B in a void of the film (site 2, with 3 Ti, 2 Ge and 4 Si as neighbours) at a contact of amorphous Ti0.50(Si,Ge)0.50 on Si0.5Ge0.5, sample 16
functional: HSE06 + spin-orbit coupling
ΔE_seg (bulk reference): -0.52 eV
n-SBH change: -0.120 eV